DFT results

cubic beryllium oxide in F-43m, no. 216, nitrogen-for-oxygen substitution, site fraction 1/27 by PBEsol+SOC => net magnetic moment of the simulation cell (spin only) 0.999 μ_B, largest atomic spin magnetic moment 0.428 μ_B, maximum absolute site-resolved orbital moment m_orb 0.008 μ_B
Mg14InSn in P4/mmm, Ag substituting for Mg (site 2 of 5), 1 in 28 by PBEsol => density of states within about 0.4 eV of the Fermi energy 0.392 states/eV per atom
cubic Ti₆Pt₇Al₁₆ in Fm-3m, no. 225, nickel-for-platinum substitution (site 1 of 2), site fraction 1/7 by r2SCAN => lattice parameter a 12.10 Å, average distance from the impurity site to the 8 nearest atoms 2.450 Å, relative change in mean atomic volume -1.550 %
trigonal BaSbAsO₆ in P312, no. 149 by MACE-MPA-0 (machine-learned potential) => E_f -1.99 eV/atom
rhombohedral Li₄SrBi₂ in R-3m, no. 166, (11-20) surface, 7.2 Å slab by HSE12+SOC => valence band maximum below the vacuum level 3.98 eV
Sn2Pt2SSe7 in Cm, sheet, 1 layer by r²SCAN+rVV10 => directionally averaged hole effective mass (harmonic mean) 0.432 m₀
Y3As2Bi in P-3m1, (10-10) surface, 10.7 Å film by r²SCAN+SOC => work function φ 3.80 eV
tetragonal ScPt₂Zn in P4/mmm, no. 123, (110) surface, 7.0 Å slab by r2SCAN => work function φ 4.38 eV
monoclinic ordered Hf₀.₂₅Ti₀.₇₅O₂ in Cm, no. 8 by optB86b-vdW => theoretical largest gap near E_F 2.284 eV, theoretical HOMO-LUMO gap 2.284 eV
germanium telluride, nanosheet by r2SCAN => theoretical largest gap near E_F 1.282 eV, theoretical HOMO-LUMO gap 1.282 eV
orthorhombic RaAg₂SnS₄ in I222, no. 23, neutral vacancy on the tin sublattice, 32-site supercell by PBEsol (remark: doubtful: the moment doesn't fit the electron count, so bands are partly filled on this k-mesh) => net magnetic moment of the simulation cell (spin only) 1.873 μ_B, largest atomic spin magnetic moment 0.241 μ_B
V2W3CN4 in P3m1, neutral C vacancy, 40-atom cell, from the pure elements by PBEsol => E_f 2.44 eV
orthorhombic Mg₂InPN₄ in Pmn2₁, no. 31, mercury-for-indium substitution, site fraction 1/8 by PBEsol+D3 (remark: doubtful: it includes the strain energy of another functional's geometry) => energy of substitution 2.81 eV
AlB2-type HfB2 in P6/mmm by r2SCAN => density of states within about 0.2 eV of the Fermi energy 0.099 states/eV per atom
orthorhombic NbMoSn₂S₈ in Pmm2, no. 25, neutral molybdenum on the tin site (site 1 of 2), 24-site supercell by HSE06 => density of states within about 0.4 eV of the Fermi energy 0.282 states/eV per atom
tetragonal Nb₄W₅ in I4/mmm, no. 139, (100) surface, 9.6 Å slab by r²SCAN+D3(BJ)-ATM => surface energy σ 4.06 J m-2